[WC] Sc5Te8 [C2/m]: mean density of states in a window of roughly ±0.4 eV centred on EF = 0.298 states/eV per atom
[HISS] Sc2In3N5 (11-20) [R3m], thickness t = 7.0 Å: computed band gap = 2.36 eV
[HSE] Mo12Ir2PtAl [Pmm2], neutral iridium antisite on the molybdenum site (Ir(Mo)) (next to 3 Ir, 10 Mo and 1 Pt), supercell size: 32 atoms: mean density of states in a window of roughly ±0.4 eV centred on EF = 0.647 states/eV per atom
[B3PW91] Ge4Si3 [I-4m2]: computed max. energy gap near EF = 1.407 eV, computed highest occupied to lowest unoccupied eigenvalue gap = 1.407 eV
[GGA-PBEsol] ZrNbW4 [F-43m], Hf substituting for Zr, 1 in 4: substitutional energy = -0.10 eV
[GGA-PBEsol] B2 PtAl [Pm-3m] (remark: doubtful): mean density of states in a window of roughly ±0.4 eV centred on EF = 0.351 states/eV per atom
[GGA-PBEsol] Ta3WRu2 (001) [Imma], thickness t = 20.1 Å: electron work function = 4.80 eV
[optB88-vdW] PtSe2 [R-3m], 2D slab, thickness of 2 layers: electron affinity χ = 4.62 eV
[vdW-DF3-opt2] Zr4C3O [Cmmm], P substituting for O, 1 in 4: mean density of states in a window of roughly ±0.4 eV centred on EF = 0.261 states/eV per atom
[r²SCAN+SOC] WB [C2/c], fluorine at the boron position (F(B)), substituted fraction x = 1/14: mean density of states in a window of roughly ±0.4 eV centred on EF = 0.369 states/eV per atom
[rev-vdW-DF2] Hf3TiS6Se2 [Cm], 2D slab, 1L: electron affinity χ = 5.62 eV
[HSE] PtSnTe [Pca21]: computed Eg^dir = 0.384 eV
[OFR2] MgLa6Sn [P4/mmm]: E_form = -0.28 eV atom⁻¹
[MVS] Sr2OPo [P4/nmm]: computed max. energy gap near EF = 2.598 eV, computed highest occupied to lowest unoccupied eigenvalue gap = 2.598 eV
[SCAN+rVV10] Ga3NP2 [I-4m2]: median photon energy of the optical transitions = 5.149 eV
[r²SCAN+SOC] SrCa3Zn8 [P3m1], neutral hydrogen interstitial defect (H(i)), 36-site supercell, all Δμ = 0 relative to the elemental phases (remark: doubtful: it includes the strain energy of another functional's geometry): E_f = -0.11 eV
[PET-OMat-S (machine-learned potential)] Ta2VW3 [P4/mmm]: polycrystalline shear modulus in the Voigt-Reuss-Hill approximation = 61.30 GPa, Young's modulus (Voigt–Reuss–Hill average) = 169.4 GPa, stiffness matrix element C11 = 338.9 GPa, stiffness matrix element C12 = 187.7 GPa, stiffness matrix element C13 = 187.6 GPa, stiffness matrix element C33 = 338.3 GPa
[PET-MAD-S 1.6 (machine-learned potential)] Sc4PAsSb2 [P2/m], Sn substituting for As, 1 in 4: substitutional energy = 2.54 eV
[r²SCAN] ScAgGa [P31m], platinum at the silver position (Pt(Ag)) (next to 3 Ga and 6 Sc), substituted fraction x = 1/9: lattice parameter along the a axis = 7.464 Å, unit-cell edge length c = 3.388 Å, mean dopant-site bond length (CN = 9) = 2.749 Å, relative change in volume per atom = -0.867 %
[HSE] Sr2RuH6 [Fm-3m], (110) surface, 5.3 Å film: computed Eg^dir = 3.158 eV
[r²SCAN] PdIn [C2/m], neutral In vacancy (next to 6 Pd), 30-atom cell, In-rich: E_f = 1.52 eV
[GGA-PBEsol] Pt2BiTe3 [P-3m1], neutral Pt-on-Te antisite, 36-atom cell, from the pure elements: E_f = 1.51 eV
[SCAN+rVV10] In4Se3S [Pm] (remark: doubtful: it includes the strain energy of another functional's geometry): E_form = -0.63 eV atom⁻¹
[GGA-PBEsol] Ba2HfS2Se2 [I4/mmm]: wavenumber of the lowest-lying optical phonon at the Brillouin zone centre (negative if imaginary) = 55.34 cm-1